## FeSi-type RuSi in P213, P substituting for Si, 1 in 16
PBEsol results
substitution energy E_sub: 0.51 eV

## HfTi3Si4 in Pm, no. 6, tantalum replacing hafnium, 1/4 substitution
PBEsol results
substitution energy E_sub: 0.57 eV

## InSb3Se2Te4 in P1, no. 1, sulfur replacing selenium (next to 1 In and 2 Sb), 1/6 substitution
PBE+D3(BJ) results
substitution energy E_sub: -0.05 eV

## Ta5NbN6 in Pmm2, C substituting for N (site 3 of 4), 1 in 12
MACE-MPA-0 (machine-learned potential) results
substitution energy E_sub: 1.95 eV

## body-centered tetragonal In, germanium on a lattice site, 1/27 substitution
LDA results
substitution energy E_sub: 0.41 eV

## GeSi3 in Cm, no. 8, antimony replacing silicon (site 6 of 9), 1/18 substitution
PET-MAD-S 1.6 (machine-learned potential) results
substitution energy E_sub: 0.76 eV

## MgGa2GeN4 in I-4, no. 82, scandium replacing gallium (site 2 of 2), 1/10 substitution
PET-OMat-S+D3(BJ) (machine-learned potential) results
substitution energy E_sub: -1.80 eV

## In2Al2AsSb3 in Pmm2, no. 25, cadmium replacing indium (next to 2 As and 2 Sb), 1/8 substitution
r²SCAN results
remark: doubtful: it includes the strain energy of another functional's geometry
substitution energy E_sub: 0.75 eV

## Cs2LiIrC6N6 in Fm-3m, no. 225, rubidium replacing cesium, 1/4 substitution
PET-MAD-S 1.6 (machine-learned potential) results
substitution energy E_sub: 0.41 eV

## LiAuSn2 in P-3m1, In substituting for Li, 1 in 9
r²SCAN results
remark: doubtful
substitution energy E_sub: 0.80 eV

## Al2SbAs in P-4m2, Sn substituting for Al, 1 in 16
r²SCAN results
remark: doubtful: it includes the strain energy of another functional's geometry
substitution energy E_sub: 1.60 eV

## hexagonal VB2, manganese replacing vanadium, 1/8 substitution
r2SCAN+rVV10 results
remark: doubtful
substitution energy E_sub: 1.68 eV

## Si-I, boron on a lattice site, 1/32 substitution
r²SCAN results
remark: doubtful: it includes the strain energy of another functional's geometry
substitution energy E_sub: 0.74 eV

## ZrTaNb2N4 in P3m1, no. 156, vanadium replacing tantalum, 1/4 substitution
PBEsol results
substitution energy E_sub: 0.42 eV

## TaS2, scandium replacing tantalum in a sheet, in-plane ε_xx = ε_yy = +4%, 1/12 substitution
r2SCAN+SOC results
remark: doubtful: it includes the strain energy of another functional's geometry
substitution energy E_sub: -1.44 eV

## CoNiSi4 in R-3m, no. 166, germanium replacing silicon (10-fold site), 1/16 substitution
r²SCAN results
substitution energy E_sub: 0.77 eV

## Al2AsP in P3m1, no. 156, zinc replacing aluminum (site 5 of 6), 1/18 substitution
PBE+D3(BJ) results
remark: doubtful: it includes the strain energy of another functional's geometry
substitution energy E_sub: 1.24 eV

## CoPdNiSi6 in P3m1, no. 156, platinum replacing nickel, 1/4 substitution
PBEsol results
substitution energy E_sub: -0.15 eV

## GaAlCO in P3m1, Si substituting for Al, 1 in 9
LDA results
remark: doubtful: it includes the strain energy of another functional's geometry
substitution energy E_sub: 1.74 eV

## AgAlTe2 in Pm, Pt substituting for Ag (site 2 of 4), 1 in 8
PET-OMat-S (machine-learned potential) results
substitution energy E_sub: -1.22 eV

## NbMo2CN2 in P3m1, no. 156, fluorine replacing carbon, 1/4 substitution
PBE results
substitution energy E_sub: 0.59 eV

## MgAl3B8 in P6/mmm, no. 191, indium replacing magnesium, 1/4 substitution
PBE results
substitution energy E_sub: 2.69 eV

## BiSbTe3 in R3m, no. 160, titanium replacing bismuth, 1/7 substitution
PET-OMat-S+D3(BJ) (machine-learned potential) results
substitution energy E_sub: -0.86 eV

## SnSiO4 in Cmmm, no. 65, zirconium replacing tin, doped at 1 in 4, biaxially strained by +2% in the (001) plane (tetragonal {001})
PBEsol results
substitution energy E_sub: -4.80 eV

## GaAlP2 in P-4m2, no. 115, silicon replacing gallium, 1/8 substitution
MACE-MPA-0 (machine-learned potential) results
substitution energy E_sub: 0.87 eV

## Ta6C2N in P312, no. 149, oxygen replacing carbon (site 1 of 2), 1/6 substitution
PBEsol results
substitution energy E_sub: -1.75 eV

## ZrSiS in P4/nmm, Ti substituting for Zr, under -2.4% of biaxial strain in the (001) plane, 1 in 8
LDA results
remark: doubtful: it includes the strain energy of another functional's geometry
substitution energy E_sub: 0.82 eV

## β-cristobalite SiO2 in I-42d, N substituting for O, 1 in 16
PBEsol+D3(BJ) results
remark: doubtful: it includes the strain energy of another functional's geometry
substitution energy E_sub: 5.29 eV

## WCrS2Se2 in P3m1, As substituting for S (next to 3 Cr), under -2% of biaxial strain in the (0001) plane, 1 in 8
PBE+D3(BJ) results
substitution energy E_sub: 1.57 eV

## hexacelsian (BaAl2Si2O8) in P-3, no. 147, tin replacing silicon, 1/6 substitution
SevenNet-l3i5+D3(BJ) (machine-learned potential) results
substitution energy E_sub: 5.24 eV

## MgGa3 in P6_3/mmc, no. 194, cadmium replacing magnesium, 1/6 substitution
AM05 results
remark: doubtful: it includes the strain energy of another functional's geometry
substitution energy E_sub: 0.64 eV

## SrSi2 in P4332, As substituting for Si, 1 in 16
r2SCAN+rVV10 results
remark: doubtful: it includes the strain energy of another functional's geometry
substitution energy E_sub: -0.18 eV